Simulation summary

According to r2SCAN+rVV10, the reaction Al(CH3)3(g) + H* → Al(CH3)2* + CH4(g) (exchange with a surface group; the molecule's C atom bonds to the surface group's H atom, and the rest of the molecule stays on the surface) at a surface N adatom on H-covered AlN(0001)-2×2 with N adatoms (1.00 nm² cell) (remark: not checked against measurements) has an adsorption energy before reaction (negative if bound) of -1.81 eV, an energy change on going from the separated reactants to the separated products of -1.36 eV, a ΔE_rxn from the separated reactants to the adsorbed products, prior to desorption of -1.56 eV and a product desorption energy of 0.20 eV.

According to harmonic transition-state theory on r2SCAN+rVV10//rev-vdW-DF2, the decomposition of adsorbed Si2Cl6 to adsorbed SiCl2SiCl3 and adsorbed Cl on the silicon-terminated (10-11) face of hexagonal MoSi2 (remark: the same calculation in rev-vdW-DF2 missed its lab check on barriers) has a 200 °C forward rate constant, log10(k/s⁻¹) of 4.4, a 300 °C forward rate constant, log10(k/s⁻¹) of 5.8, a 400 °C forward rate constant, log10(k/s⁻¹) of 6.7, a log10 of the reverse reaction rate per site in s⁻¹ at unit coverages and 300 °C of -2.3 and a log10 γ at 300 °C, γ = reaction probability per gas-surface collision of -6.7.

At the rev-vdW-DF2 level, Mo(CH3)Cl4* dissociation into MoCl4* and CH3* on Mo(321) (remark: this method missed its lab check; only an estimate, as no saddle converged) shows a forward activation barrier from the adsorbed reactant of 0.18 eV.

According to r2SCAN meta-GGA, interstitial silicon (Si_i) in c-boron monoarsenide (defect charge of +2) has a Si-B bond length (4 nearest B atoms) of 2.08 Å, a stretching force constant between silicon and each of its 4 nearest boron atoms of 5.1 eV/Å², a Si-As bond length (6 nearest As atoms) of 2.56 Å and a stretching force constant between silicon and each of its 6 nearest arsenic atoms of 5.6 eV/Å².

At the transition-state theory on HSE06-D3(BJ)//r2SCAN+rVV10 level, the reaction O-SiMe3* + O → O-SiMe2(CH2)* + OH (hydrogen abstraction by a radical; following O-H* + SiMe3(NMe2) → O-SiMe3* + HNMe2; the grafted Si is bonded to one O of the surface) on α-cristobalite SiO2(101) with single silanols (one OH per surface Si) at 4.9 per nm² (1.63 nm² surface cell) (remark: not checked against measurements) shows a log rate (base 10, s⁻¹ per free site) with the gas at 1 Torr as the initial state, at 100 °C of 4.3, a log rate (base 10, s⁻¹ per free site) with the gas at 1 Torr as the initial state, at 200 °C of 4.4, a log rate (base 10, s⁻¹ per free site) with the gas at 1 Torr as the initial state, at 300 °C of 4.6 and a log rate (base 10, s⁻¹ per free site) with the gas at 1 Torr as the initial state, at 400 °C of 4.6.

According to LAK + defect scattering theory, interstitial carbon (C_i) in copper [Fm-3m] has a dilute-limit defect resistivity per at.% of 8.59 μΩ cm per at.%.

According to rev-vdW-DF2, the reaction WOBr2* → WOBr* + Br* on W(110) (remark: this method missed its lab check; an earlier saddle may be higher; the top lies below the separated reactants or products) has a forward activation barrier from the adsorbed reactant of -0.05 eV.

According to r2SCAN+rVV10, SiH2(NEt2)2 adsorbed on Si0.5Ge0.5(100)-(2×1), with one Cl on each dimer atom (coverage 0.41 per nm², intact) (remark: one random arrangement of the alloy) has a deformation energy of the surface of 0.00 eV, an adsorbate distortion energy of 0.01 eV, an interaction energy of the strained adsorbate and surface in the distortion/interaction analysis of -0.52 eV and a non-local dispersion part of the adsorption energy of -0.39 eV.